Relaxed structures from a DFT study of interstitial F at the Sb core of the 30° Shockley partial in GaSb (F-43m)

They can include metastable forms and reference structures, such as a clean host or a free molecule. Learned potentials proposed many of the starting structures, and made any amorphous part.

The defect in the dipole's cell (FGa288Sb288, charge +1), relaxed in r2SCAN:
577
Lattice="23.1983 -21.2788 1.0439 21.9976 21.2788 -0.9209 0 0 17.3492" pbc="T T T"
Sb 13.516 10.19 -0.394
Ga 16.045 11.06 -0.251
Ga 31.077 11.063 -0.312
Sb 18.611 6.641 -0.198
Sb 26.133 6.624 -0.163
Ga 21.123 7.515 -0.162
Ga 28.628 7.503 -0.222
Sb 21.089 10.169 -0.177
Sb 28.594 10.154 -0.227
Ga 23.596 11.047 -0.171
Sb 16.071 13.722 -0.221
Ga 26.092 14.584 -0.166
Sb 23.714 3.085 -0.073
Ga 18.681 3.989 -0.122
Ga 26.208 3.972 -0.103
Sb 23.593 13.702 -0.134
Ga 18.595 14.598 -0.145
Sb 26.114 17.24 -0.089
Sb 18.659 17.255 -0.057
Ga 21.181 18.153 -0.03
Sb 21.343 -0.451 0.083
Ga 23.833 0.433 0.058
Ga 16.461 0.451 0.075
Sb 19.005 -3.989 0.239
Ga 21.498 -3.103 0.201
Sb 14.017 -0.477 0.183
Ga 14.036 -3.143 0.324
Ga 29.066 -3.093 0.264
Sb 34.227 -3.874 0.431
Ga 11.609 -6.83 0.507
Ga 34.209 -6.558 0.531
Sb 11.628 -4.214 0.519
Sb 9.079 -7.584 0.641
Ga 6.601 -3.139 0.765
Ga 36.774 -3.035 0.927
Sb 6.632 -0.46 0.912
Ga 4.198 0.477 1.03
Sb 44.597 -0.459 1.176
Ga 42.121 0.444 1.243
Sb 4.506 3.125 1.265
Ga 7.027 4.016 1.29
Sb 36.935 -0.391 1.404
Sb 7.157 6.67 1.447
Ga 37.317 4.053 1.62
Ga 9.688 7.544 1.646
Sb 12.368 3.047 1.71
Sb 37.354 6.691 1.658
Ga 12.254 11.105 1.746
Sb 34.833 3.218 1.825
Sb 14.817 6.652 1.847
Ga 32.363 7.562 1.798
Sb 32.342 10.201 1.827
Ga 14.864 4.002 1.938
Sb 29.889 6.634 1.937
Sb 17.314 10.183 1.932
Sb 10.352 -0.676 2.007
Ga 29.952 3.979 2.005
Sb 22.379 6.627 2.016
Ga 17.341 7.527 1.954
Ga 24.881 7.505 2.006
Sb 24.845 10.158 1.993
Ga 27.344 11.036 1.95
Ga 19.833 11.057 1.989
Sb 19.842 13.714 2.027
Sb 27.332 13.687 1.983
Ga 22.353 14.597 2.046
Sb 32.521 -0.436 2.132
Sb 19.949 3.093 2.07
Sb 27.467 3.088 2.067
Ga 22.452 3.975 2.081
Sb 22.402 17.254 2.133
Ga 24.908 18.15 2.11
Sb 25.134 -0.454 2.215
Ga 27.626 0.435 2.169
Ga 22.76 -17.265 2.34
Sb 17.612 -0.45 2.302
Ga 20.101 0.444 2.253
Ga 12.704 0.452 2.282
Sb 20.26 -18.169 2.379
Sb 22.827 -14.611 2.424
Ga 25.334 -13.721 2.429
Ga 22.829 -6.641 2.441
Sb 22.772 -3.987 2.375
Ga 17.755 -3.105 2.408
Ga 25.274 -3.105 2.376
Ga 17.847 -13.711 2.493
Sb 17.853 -11.062 2.523
Sb 25.364 -11.064 2.467
Ga 20.349 -10.178 2.473
Ga 27.876 -10.179 2.509
Sb 20.329 -7.525 2.46
Sb 27.874 -7.522 2.489
Ga 15.311 -6.659 2.549
Sb 15.27 -4 2.504
Sb 30.353 -3.976 2.476
Ga 32.863 -3.052 2.529
Ga 30.389 -6.635 2.571
Ga 10.332 -3.267 2.623
Sb 32.929 -11.067 2.663
Ga 12.85 -10.224 2.664
Sb 12.834 -7.58 2.699
Sb 35.477 -7.496 2.736
Ga 34.811 0.706 2.659
Ga 7.825 -6.718 2.826
Sb 7.837 -4.073 2.882
Ga 38.011 -6.65 2.98
Ga 8.087 0.437 2.964
Sb 38.065 -3.99 3.068
Ga 40.614 -3.127 3.165
Sb 3.05 -0.459 3.213
Ga 0.575 0.454 3.282
Sb 40.889 -0.473 3.397
Sb 8.287 3.077 3.432
Ga 38.423 0.392 3.501
Ga 10.759 4.033 3.498
Sb 38.538 3.083 3.731
Ga 36.111 7.556 3.846
Sb 10.973 6.647 3.857
Sb 13.516 10.188 3.948
Ga 33.628 4.169 3.985
Sb 33.59 6.776 3.979
Ga 13.525 7.511 3.985
Ga 31.095 11.051 4.021
Sb 16.16 3.079 4.146
Sb 18.604 6.636 4.14
Ga 28.638 7.516 4.111
Sb 28.6 10.167 4.108
Ga 16.044 11.067 4.088
Sb 16.06 13.731 4.121
Sb 31.211 3.09 4.157
Ga 18.677 3.982 4.216
Ga 26.21 3.971 4.23
Sb 26.144 6.625 4.171
Ga 21.12 7.513 4.176
Sb 21.091 10.169 4.159
Ga 23.599 11.05 4.165
Sb 23.606 13.708 4.201
Ga 18.586 14.599 4.199
Ga 26.11 14.593 4.17
Sb 26.159 17.254 4.247
Ga 31.279 0.41 4.311
Sb 23.719 3.087 4.258
Sb 18.639 17.256 4.294
Ga 21.159 18.152 4.316
Sb 21.399 -0.451 4.403
Sb 28.808 -0.454 4.393
Ga 16.302 0.436 4.449
Ga 23.885 0.437 4.376
Sb 23.99 -18.161 4.505
Ga 26.507 -17.257 4.512
Ga 21.512 -3.104 4.535
Ga 19.019 -17.273 4.567
Sb 19.081 -14.616 4.642
Sb 26.583 -14.601 4.603
Ga 21.579 -13.724 4.602
Sb 21.597 -11.067 4.638
Ga 24.101 -10.181 4.633
Sb 24.087 -7.526 4.619
Ga 19.077 -6.648 4.631
Ga 26.596 -6.647 4.643
Sb 19.021 -3.995 4.57
Sb 26.543 -3.993 4.568
Ga 29.05 -3.098 4.607
Sb 13.787 -0.454 4.569
Ga 29.101 -13.711 4.655
Sb 29.149 -11.051 4.692
Ga 16.605 -10.187 4.702
Sb 16.585 -7.538 4.696
Ga 13.999 -3.119 4.667
Sb 14.119 -11.09 4.797
Ga 31.674 -10.171 4.816
Sb 31.695 -7.496 4.766
Sb 34.246 -3.878 4.766
Ga 11.547 -6.658 4.854
Ga 34.217 -6.562 4.866
Sb 11.517 -3.983 4.871
Sb 9.072 -7.578 4.978
F 11.491 3.018 5.029
Ga 6.672 -3.148 5.101
Ga 36.817 -3.08 5.243
Sb 6.921 -0.477 5.201
Ga 34.9 0.7 5.172
Ga 4.417 0.45 5.331
Sb 44.509 -0.459 5.549
Ga 42.031 0.448 5.631
Sb 4.584 3.11 5.619
Sb 37.183 -0.463 5.687
Ga 7.114 4.007 5.662
Sb 7.169 6.662 5.785
Ga 37.344 4.059 5.916
Sb 37.363 6.695 5.991
Ga 9.693 7.511 6.013
Sb 34.875 3.197 6.073
Ga 12.255 11.104 6.089
Sb 14.812 6.655 6.206
Ga 32.355 7.572 6.182
Sb 32.339 10.208 6.186
Ga 15.038 4.014 6.335
Ga 29.941 3.983 6.303
Sb 29.882 6.637 6.275
Ga 17.343 7.527 6.294
Ga 24.884 7.504 6.338
Sb 17.317 10.183 6.268
Sb 24.844 10.156 6.33
Ga 27.343 11.03 6.29
Ga 19.837 11.054 6.325
Sb 27.326 13.68 6.328
Sb 32.749 -0.378 6.412
Sb 19.958 3.091 6.404
Sb 27.459 3.088 6.407
Ga 22.459 3.974 6.415
Sb 22.382 6.627 6.351
Sb 19.849 13.71 6.36
Ga 22.36 14.597 6.377
Ga 24.92 18.156 6.433
Ga 20.135 0.442 6.547
Sb 22.413 17.253 6.458
Sb 17.656 -0.463 6.573
Sb 25.099 -0.457 6.58
Ga 27.577 0.435 6.551
Sb 20.243 -18.166 6.722
Ga 22.748 -17.263 6.685
Sb 22.768 -3.989 6.718
Ga 17.76 -3.118 6.731
Ga 25.268 -3.107 6.716
Sb 22.821 -14.608 6.765
Ga 17.854 -13.708 6.825
Ga 25.329 -13.712 6.772
Sb 25.364 -11.056 6.805
Ga 20.35 -10.177 6.813
Sb 20.326 -7.524 6.803
Sb 27.884 -7.512 6.826
Ga 22.826 -6.643 6.782
Sb 15.279 -4.021 6.813
Sb 30.375 -3.954 6.807
Ga 32.891 -3.013 6.85
Sb 12.654 2.887 6.798
Sb 17.854 -11.059 6.862
Ga 27.879 -10.171 6.851
Ga 15.321 -6.676 6.865
Ga 30.402 -6.618 6.904
Ga 12.658 0.245 6.903
Sb 32.94 -11.09 7.014
Ga 12.849 -10.23 6.964
Sb 12.838 -7.589 6.964
Sb 35.471 -7.497 7.079
Ga 7.82 -6.732 7.172
Ga 10.309 -3.276 7.155
Ga 38.003 -6.647 7.332
Sb 7.817 -4.091 7.261
Sb 38.045 -3.985 7.436
Ga 40.589 -3.115 7.516
Sb 3.107 -0.452 7.473
Ga 7.951 0.466 7.488
Ga 0.629 0.456 7.558
Sb 10.299 -0.689 7.79
Sb 40.766 -0.452 7.793
Ga 38.279 0.483 7.94
Sb 8.372 3.086 7.852
Sb 38.508 3.141 8.083
Sb 10.984 6.619 8.23
Ga 36.109 7.561 8.18
Ga 33.642 4.006 8.295
Sb 33.625 6.663 8.304
Sb 13.518 10.189 8.286
Ga 10.884 3.956 8.396
Ga 13.523 7.514 8.353
Sb 28.592 10.151 8.448
Ga 16.048 11.06 8.427
Ga 31.075 11.058 8.363
Sb 31.176 3.119 8.483
Sb 18.616 6.642 8.481
Sb 26.132 6.622 8.511
Ga 21.128 7.517 8.514
Ga 28.627 7.5 8.452
Sb 21.092 10.171 8.499
Ga 23.599 11.048 8.504
Sb 16.071 13.722 8.455
Sb 23.595 13.704 8.541
Ga 18.596 14.598 8.53
Ga 26.095 14.586 8.51
Ga 31.406 0.477 8.554
Sb 16.238 3.077 8.563
Sb 23.714 3.084 8.599
Ga 18.736 3.992 8.573
Ga 26.207 3.971 8.569
Sb 26.121 17.243 8.588
Sb 18.659 17.255 8.617
Ga 21.181 18.154 8.645
Sb 28.913 -0.445 8.689
Ga 23.835 0.432 8.73
Sb 24.005 -18.161 8.831
Ga 26.522 -17.259 8.84
Sb 21.347 -0.452 8.755
Ga 16.498 0.427 8.761
Ga 19.014 -17.268 8.913
Sb 26.59 -14.603 8.933
Ga 21.575 -13.722 8.943
Sb 19.007 -3.994 8.912
Sb 26.554 -3.983 8.902
Ga 21.5 -3.104 8.873
Ga 29.064 -3.094 8.937
Sb 14.09 -0.585 8.943
Sb 19.076 -14.611 8.983
Ga 29.111 -13.723 9.002
Sb 21.599 -11.065 8.976
Sb 29.151 -11.059 9.029
Ga 16.592 -10.191 9.04
Ga 24.103 -10.178 8.972
Sb 16.567 -7.539 9.037
Sb 24.094 -7.522 8.955
Ga 19.061 -6.648 8.971
Ga 26.603 -6.639 8.978
Ga 14.063 -3.235 9.029
Sb 14.095 -11.069 9.135
Sb 31.689 -7.496 9.103
Sb 34.226 -3.875 9.106
Ga 31.673 -10.172 9.154
Ga 11.608 -6.846 9.185
Ga 34.208 -6.56 9.207
Sb 11.627 -4.235 9.2
Sb 9.076 -7.59 9.317
Ga 6.609 -3.137 9.447
Ga 36.773 -3.036 9.601
Sb 6.657 -0.455 9.6
Ga 4.218 0.48 9.711
Sb 44.596 -0.459 9.85
Ga 42.12 0.446 9.917
Sb 4.562 3.123 9.964
Ga 7.113 3.999 10.03
Sb 36.933 -0.391 10.078
Sb 7.173 6.659 10.138
Ga 37.314 4.054 10.293
Sb 37.352 6.692 10.332
Ga 9.702 7.522 10.364
Ga 12.255 11.106 10.427
Sb 12.395 3.028 10.54
Sb 34.83 3.219 10.498
Sb 14.822 6.644 10.544
Ga 32.362 7.559 10.473
Sb 32.341 10.197 10.502
Sb 29.888 6.632 10.611
Ga 17.343 7.524 10.635
Sb 17.316 10.181 10.609
Ga 27.344 11.034 10.625
Sb 10.367 -0.692 10.707
Sb 27.466 3.088 10.741
Ga 14.896 3.99 10.657
Ga 29.951 3.978 10.679
Sb 22.381 6.627 10.693
Ga 24.883 7.506 10.681
Sb 24.846 10.158 10.669
Ga 19.834 11.057 10.665
Sb 19.843 13.714 10.702
Sb 27.332 13.685 10.659
Ga 22.354 14.597 10.72
Sb 32.519 -0.435 10.806
Ga 27.626 0.435 10.843
Sb 19.973 3.089 10.766
Ga 22.47 3.976 10.762
Sb 22.402 17.253 10.807
Ga 24.908 18.151 10.784
Sb 25.134 -0.453 10.889
Ga 20.12 0.44 10.933
Ga 22.76 -17.265 11.015
Sb 22.771 -3.986 11.05
Ga 25.273 -3.104 11.05
Sb 17.636 -0.459 10.994
Ga 12.737 0.407 10.98
Sb 20.259 -18.168 11.052
Sb 22.826 -14.61 11.099
Ga 25.334 -13.72 11.107
Sb 25.363 -11.063 11.142
Ga 20.347 -10.177 11.147
Sb 20.328 -7.525 11.135
Ga 22.828 -6.64 11.115
Sb 30.351 -3.975 11.149
Ga 17.766 -3.116 11.087
Ga 17.845 -13.71 11.167
Sb 17.851 -11.061 11.197
Ga 27.875 -10.179 11.186
Sb 27.873 -7.522 11.164
Ga 15.324 -6.697 11.233
Ga 30.388 -6.633 11.245
Sb 15.297 -4.049 11.203
Ga 32.862 -3.052 11.202
Ga 12.85 -10.231 11.34
Ga 10.339 -3.283 11.307
Ga 34.81 0.706 11.334
Sb 32.937 -11.081 11.354
Sb 12.836 -7.59 11.377
Sb 35.477 -7.495 11.411
Ga 7.826 -6.721 11.503
Sb 7.84 -4.078 11.563
Ga 38.011 -6.65 11.656
Sb 38.065 -3.99 11.743
Ga 8.106 0.449 11.666
Ga 40.613 -3.127 11.839
Sb 3.051 -0.459 11.883
Ga 0.576 0.455 11.952
Sb 40.887 -0.473 12.069
Ga 38.421 0.393 12.174
Sb 8.427 3.068 12.179
Sb 38.534 3.084 12.404
Ga 36.111 7.554 12.522
Ga 10.984 3.893 12.6
Sb 10.994 6.583 12.554
Sb 13.517 10.187 12.623
Ga 33.627 4.169 12.66
Sb 33.59 6.775 12.654
Ga 13.514 7.511 12.68
Ga 31.095 11.049 12.697
Sb 31.21 3.09 12.832
Sb 18.606 6.633 12.82
Sb 26.146 6.625 12.847
Ga 28.639 7.516 12.786
Sb 21.091 10.168 12.835
Sb 28.6 10.166 12.784
Ga 23.598 11.05 12.841
Ga 16.042 11.066 12.765
Sb 16.06 13.731 12.796
Ga 26.109 14.592 12.845
Sb 16.169 3.086 12.858
Sb 23.727 3.087 12.941
Ga 18.683 3.979 12.902
Ga 26.216 3.971 12.908
Ga 21.119 7.512 12.853
Sb 23.604 13.707 12.876
Ga 18.586 14.598 12.874
Sb 26.155 17.252 12.92
Ga 31.278 0.41 12.986
Sb 18.638 17.255 12.968
Ga 21.157 18.151 12.988
Sb 21.406 -0.453 13.087
Sb 28.807 -0.453 13.067
Ga 16.303 0.439 13.122
Ga 23.89 0.437 13.055
Sb 23.993 -18.16 13.175
Ga 19.014 -17.272 13.238
Ga 26.512 -17.257 13.185
Sb 26.542 -3.991 13.242
Ga 21.517 -3.105 13.213
Sb 19.078 -14.615 13.316
Sb 26.587 -14.601 13.277
Ga 21.576 -13.722 13.276
Ga 29.107 -13.715 13.34
Sb 21.594 -11.065 13.312
Ga 24.098 -10.178 13.306
Sb 24.085 -7.524 13.293
Ga 19.079 -6.65 13.309
Ga 26.594 -6.644 13.316
Sb 19.027 -3.997 13.253
Ga 14.014 -3.141 13.343
Ga 29.049 -3.096 13.281
Sb 13.804 -0.488 13.256
Sb 29.15 -11.052 13.367
Ga 16.607 -10.195 13.385
Sb 16.591 -7.549 13.386
Sb 31.694 -7.491 13.438
Sb 34.246 -3.876 13.44
Sb 14.12 -11.092 13.475
Ga 31.673 -10.165 13.492
Ga 11.549 -6.663 13.531
Ga 34.217 -6.56 13.54
Sb 11.526 -3.993 13.551
Sb 9.073 -7.581 13.654
Ga 6.666 -3.148 13.776
Ga 34.9 0.7 13.846
Ga 36.817 -3.079 13.917
Sb 6.909 -0.48 13.879
Ga 4.41 0.453 14.003
Sb 44.507 -0.459 14.218
Ga 42.029 0.448 14.302
Sb 4.583 3.112 14.288
Ga 7.121 3.991 14.336
Sb 37.184 -0.462 14.361
Sb 7.181 6.654 14.459
Ga 37.344 4.058 14.591
Sb 34.875 3.197 14.748
Sb 37.363 6.694 14.667
Ga 9.709 7.515 14.675
Sb 12.325 3.02 14.832
Ga 12.252 11.109 14.759
Sb 14.801 6.624 14.877
Ga 32.356 7.572 14.858
Sb 17.31 10.172 14.942
Sb 32.341 10.208 14.862
Ga 14.848 3.96 14.976
Ga 29.944 3.984 14.98
Sb 22.383 6.627 15.026
Sb 29.883 6.638 14.951
Ga 17.325 7.513 14.969
Ga 24.884 7.504 15.013
Sb 24.844 10.156 15.005
Ga 19.83 11.049 15
Ga 27.343 11.031 14.965
Sb 19.845 13.706 15.034
Sb 27.327 13.681 15.003
Sb 32.749 -0.377 15.086
Sb 19.959 3.092 15.086
Sb 27.462 3.088 15.085
Ga 22.459 3.974 15.094
Ga 22.356 14.594 15.052
Sb 22.408 17.251 15.132
Ga 24.913 18.153 15.105
Ga 20.13 0.443 15.225
Ga 27.579 0.435 15.229
Ga 22.739 -17.261 15.349
Sb 17.649 -0.457 15.253
Sb 25.101 -0.457 15.259
Sb 20.237 -18.166 15.391
Sb 22.819 -14.607 15.436
Ga 25.326 -13.709 15.441
Sb 22.77 -3.989 15.396
Ga 17.76 -3.111 15.407
Ga 25.27 -3.107 15.393
Ga 17.854 -13.71 15.503
Sb 17.856 -11.062 15.544
Sb 25.362 -11.053 15.476
Ga 20.35 -10.177 15.49
Ga 27.876 -10.167 15.52
Sb 20.327 -7.524 15.482
Sb 27.882 -7.508 15.498
Ga 15.321 -6.671 15.549
Ga 22.827 -6.643 15.459
Sb 15.28 -4.015 15.499
Sb 30.375 -3.95 15.48
Ga 32.891 -3.012 15.524
Ga 12.567 0.421 15.463
Ga 12.851 -10.229 15.641
Sb 12.84 -7.589 15.642
Ga 30.4 -6.612 15.575
Sb 32.938 -11.086 15.682
Sb 35.471 -7.493 15.752
Ga 7.82 -6.73 15.845
Ga 10.306 -3.262 15.824
Sb 7.817 -4.089 15.932
Ga 38.003 -6.645 16.006
Sb 38.045 -3.983 16.111
Sb 3.096 -0.455 16.141
Ga 40.589 -3.114 16.191
Ga 0.621 0.456 16.228
Ga 7.931 0.478 16.162
Sb 10.285 -0.665 16.432
Sb 40.768 -0.452 16.467
Sb 8.367 3.097 16.528
Ga 38.281 0.482 16.615
Sb 38.51 3.14 16.758
Ga 10.946 3.919 16.867
Sb 10.975 6.601 16.885
Ga 36.11 7.561 16.856
Ga 33.644 4.006 16.971
Sb 33.627 6.663 16.979
Ga 13.503 7.516 17.004
Ga 31.408 0.477 17.23
Sb 16.177 3.089 17.177
Sb 31.179 3.119 17.159
Sb 28.915 -0.445 17.366
Sb 23.986 -18.16 17.494
Ga 26.493 -17.253 17.489
Ga 19.016 -17.271 17.587
Sb 26.587 -14.599 17.599
Ga 21.576 -13.723 17.617
Ga 24.104 -10.178 17.647
Sb 24.096 -7.523 17.631
Ga 19.061 -6.644 17.648
Sb 26.555 -3.983 17.578
Sb 19.077 -14.614 17.659
Ga 29.107 -13.715 17.657
Sb 21.601 -11.067 17.651
Sb 29.147 -11.052 17.696
Ga 16.592 -10.186 17.719
Sb 16.566 -7.532 17.719
Ga 26.605 -6.639 17.653
Sb 14.096 -11.068 17.811
Ga 31.668 -10.161 17.815
Sb 31.687 -7.489 17.773
